First-principles data

Crystal & Space group & Case & Theory & Remark & Result & lab value \\
\hline
Cu2MoBr6 & R-3 & sheet, 1 layer & HSE06+D3(BJ) & doubtful & calculated energy band gap 0.41 eV & - \\
triclinic Ru$_{6}$Co$_{8}$CuAg & #1 & - & DFT-PBEsol & - & V/N 12.0 A^3/atom & - \\
monoclinic AgHgS & #12 & - & DFT-r2SCAN & doubtful: two programs disagree under PBEsol & ⟨d$_{NN}$⟩ 2.403 Å & - \\
ScHf3C2S2 & P3m1 & (11-20) surface, 6.7 Å film & DFT-PBEsol & - & electronic density of states near the Fermi level (within about 0.2 eV) 0.511 states/eV per atom & - \\
tetragonal Ti$_{4}$IrRh(101) surface & #123 & 11.6 Å film & r2SCAN+SOC & - & electronic density of states near the Fermi level (within about 0.2 eV) 0.752 states/eV per atom & - \\
rhombohedral Zr$_{2}$Ta$_{3}$C$_{5}$ & #166 & - & HSE12s & - & electronic density of states near the Fermi level (within about 0.4 eV) 0.225 states/eV per atom & - \\
WMoS2Te2 & Pmm2 & Sc substituting for Mo (10-fold site), 1 in 4 & DFT-HSE06 & - & calculated HOMO-LUMO energy gap ΔE$_{HL}$ 0.000 eV & - \\
In3PAs2 & Pm & Te substituting for P (site 1 of 2), 1 in 4 & DFT-r2SCAN & doubtful & ΔE$_{sub}$ 0.57 eV & - \\
rhombohedral MnO & #166 & Ag$_\text{Mn}$, under -3.6% of biaxial strain in the (0001) plane, 1 in 14 & DFT-PBEsol & - & calculated HOMO-LUMO energy gap ΔE$_{HL}$ 0.000 eV & - \\
tetragonal In$_{5}$S$_{8}$ & #119 & - & OFR2 & - & electronic density of states near the Fermi level (within about 0.4 eV) 0.719 states/eV per atom & - \\
A15 Mo$_{3}$Si & - & - & r2SCAN+rVV10 & - & electronic density of states near the Fermi level (within about 0.4 eV) 0.460 states/eV per atom & - \\
triclinic H$_{4}$MnPO$_{5}$F & #2 & Fe$_\text{Mn}$, 1 in 4 & rVV10 & doubtful: the cell isn't fully relaxed & total spin magnetic moment of the cell 19 Bohr magnetons; largest atomic spin magnetic moment 4.361 Bohr magnetons & - \\
GaAl2P3 & Cc & - & DFT-r2SCAN & - & direction-averaged hole mass m$_{h}$ (harmonic mean) 0.320 m_e; polycrystalline shear modulus in the Voigt-Reuss-Hill approximation 54.01 GPa; Young's modulus (Voigt–Reuss–Hill average) 135.1 GPa; Poisson's ratio ν$_{H}$ in the Hill approximation 0.251; empirically predicted hardness H$_{V}$ 8.155 GPa; longitudinal sound velocity v$_{l}$ (polycrystalline) 7.435 km/s & - \\
monoclinic Ag$_{4}$HgGe$_{2}$S$_{7}$ & #9 & O$_\text{S}$ (site 2 of 7), 1 in 14 & DFT-HSE06 & - & calculated largest E$_{g}$ near the Fermi energy 1.551 eV; calculated HOMO-LUMO energy gap ΔE$_{HL}$ 1.551 eV & - \\
tetragonal Cs$_{3}$MnI$_{5}$ & #140 & Ra$_\text{Cs}$ (10-fold site), 1 in 12 & r2SCAN+rVV10 & - & total spin magnetic moment of the cell 19 Bohr magnetons; largest atomic spin magnetic moment 4.405 Bohr magnetons & - \\
tetragonal Ti$_{2}$Pt$_{9}$Zn & #123 & v$_\text{Pt}^{0}$ (site 2 of 4), 24-atom cell & DFT-HSE06 & - & electronic density of states near the Fermi level (within about 0.4 eV) 0.407 states/eV per atom & - \\
orthorhombic Hg$_{2}$ZnS$_{3}$(010) surface & #36 & 3.5 Å film & DFT-HSE06 & - & E$_{vac}$ − E$_{CBM}$ 3.80 eV & - \\
AgCu5P & P4/mmm & - & MVS & - & electronic density of states near the Fermi level (within about 0.4 eV) 0.315 states/eV per atom & - \\
SnSe$_{2}$ & - & two-dimensional structure & HSE06@PBE & - & VBM depth below vacuum 6.48 eV & - \\
Pd2Ag5 & C2/c & (001) surface, 11.0 Å film & DFT-PBEsol & - & γ$_{surf}$ 1.46 J/m² & - \\
tetragonal Mg$_{2}$Zn$_{2}$Al(100) surface & #127 & 9.9 Å film & HSEsol & - & electronic density of states near the Fermi level (within about 0.2 eV) 0.351 states/eV per atom & - \\
cubic AuCu(110) surface & #221 & 4.3 Å film & r2SCAN+SOC & - & WF 5.01 eV & - \\
Y3C & R-3m & (11-20) surface, 8.9 Å film & DFT-PBEsol & - & γ$_{surf}$ 1.28 J/m² & - \\
La4Si3 & I-43d & - & MS0 & doubtful: it includes the strain energy of another functional's geometry & E$_{f}$ -0.62 eV per atom & - \\
SrYSb & I4/mmm & - & PET-MAD-S 1.6 (machine-learned potential) & - & B$_{0}$ 40 GPa & - \\
InAlN2 & Cm & neutral In vacancy (site 3 of 3), 32-atom cell & DFT-PBEsol & - & total spin magnetic moment of the cell 3 Bohr magnetons; largest atomic spin magnetic moment 0.595 Bohr magnetons & - \\
CaRuCoSi2 & I-4m2 & (100) surface, 12.0 Å film & DFT-HSE06 & - & WF 4.18 eV & - \\
monoclinic InGa$_{2}$Te$_{2}$Se & #8 & - & DFT-r2SCAN & - & electron band mass 0.23 m_e & - \\
orthorhombic Pd$_{4}$BiAs$_{3}$(010) surface & #44 & 18.0 Å film & DFT-HSE06 & doubtful: it includes the strain energy of another functional's geometry & γ$_{surf}$ 0.95 J/m² & - \\
monoclinic In$_{3}$N$_{2}$As & #8 & v$_\text{As}^{0}$ (site 1 of 2), 36-atom cell, from the pure elements & DFT-HSE06 & doubtful: it includes the strain energy of another functional's geometry & formation energy E$_{f}$ 1.41 eV & - \\
hexagonal FrZnBi(11$\bar{2}$0) surface & #187 & 9.4 Å film & DFT-r2SCAN & - & E$_{vac}$ − E$_{CBM}$ 2.47 eV & - \\
cubic NpSb & #225 & - & r2SCAN-L & - & electronic density of states near the Fermi level (within about 0.2 eV) 1.979 states/eV per atom; Fermi velocity averaged over the Fermi surface 0.911 10⁵ m/s; spin polarisation in the vicinity of the Fermi level 91.73 %; largest atomic spin magnetic moment 3.782 Bohr magnetons & ordered moment = 2.5 μB (for Np, 4.2 K) \\